With DFT-HSE06, we obtain for CdAlSbTe in Cc a calculated least direct gap of 1.75 eV.

Calculations on Ir2S4Zn in Fd-3m, no. 227 with DFT-HSE06 yield a calculated least direct gap of 2.13 eV.

Calculations on SeTe in P3221, no. 154 with DFT-HSE06 yield a calculated least direct gap of 1.24 eV. Measurements on Se0.5Te0.5 (alloy, P3121) find an optical gap of 0.75 eV (approximate, nominal composition, optical absorption).

With HSE06+D3, we obtain for AgGaHgTe3 in Cm, no. 8 a calculated least direct gap of 0.49 eV, a density of 6.86 g/cm³ and an energy above competing phases of 20 meV/atom.

Calculations on ordered PbTe0.75Se0.25 in Pm-3m, no. 221 with DFT-HSE06 yield a calculated least direct gap of 0.43 eV.

Calculations on RbBrF4 in I4/mcm with DFT-HSE06 yield a calculated least direct gap of 5.23 eV.

With r2SCAN+U, we obtain for CoNiO2 in R-3m, no. 166 a calculated least direct gap of 3.20 eV.

With DFT-HSE06, we obtain for sodium orthothiostannate in P-421c, no. 114 a calculated least direct gap of 3.21 eV and a calculated band gap with spin-orbit coupling of 3.21 eV. As measured, Na4SnS4 (tetragonal, second modification) has a band gap of 3.25 eV.

With DFT-HSE06, we obtain for spinel CdSe4Y2 a calculated least direct gap of 1.48 eV.

Calculations on LiSrN in P42/mmc with DFT-HSE06 yield a calculated least direct gap of 1.77 eV, a density of 3.37 g/cm³ and an energy above competing phases of -8 meV/atom.

With DFT-PBEsol, we obtain for As3NaSn2 in Cmc21, no. 36 a calculated least direct gap of 0.19 eV.

Calculations on HSY in P-6m2, no. 187 with DFT-HSE06 yield a calculated least direct gap of 3.05 eV, a density of 4.49 g/cm³ and an energy above competing phases of -78 meV/atom.